Calculated properties

Formula, Symmetry, Case, Method, Result
ZrMoTc₂, #123, -, r2SCAN, formation energy -0.25 eV per atom
ZnHfN2, P3m1, -, r2SCAN, mean electron effective mass 1.04 electron masses
Nb₅GaSb₂, #140, -, "a learned potential, at 300 K with vibrations, on a structure that the potential relaxed and DFT didn't", volume at 300 K with vibrations by a learned potential 18.14 Å³ per atom
Tl₂Ti₂O₅, #12, -, r2SCAN, volume 16.2 Å³ per atom
Na₂CN₂, #12, temperature: 300, Boltzmann equation in PET-MAD (on a structure that the potential relaxed and DFT didn't), free path beyond which half of the heat is carried at 300 K by the Boltzmann equation in a learned potential 6.3 nm
K₃HTe, #221, -, HSE06, computed least direct gap 4.00 eV
PdPtP4, P21/c, -, HSE06, volume 15.4 Å³ per atom
θ-CuGa₂, -, -, r2SCAN, formation energy -0.08 eV per atom
LiPd₃In, #221, -, r2SCAN, formation energy -0.10 eV per atom
CsNaSe2, R-3m, -, r2SCAN, net magnetic moment 0.00 μB per atom
LiSn₂Br₅, #15, -, r2SCAN+rVV10, formation energy -1.05 eV per atom
NbMo₃, #225, -, r2SCAN, volume 16.1 Å³ per atom
RbAuSe, #63, -, HSE06, computed least direct gap 2.99 eV
Na₅Hg₃, #193, -, r2SCAN+rVV10, density 5.61 g/cm³; energy above competing phases 13 meV/atom; cohesive energy 1.17 eV/atom; states at Fermi level 0.45 per eV per atom
CsAs4F13, I-4, -, r2SCAN, formation energy -2.40 eV per atom
Lu2CI2, P-3m1, -, r2SCAN+D4, computed Kane energy of the transition across the least direct gap 1.61 eV; computed height of the onset of absorption above the band gap 0.65 eV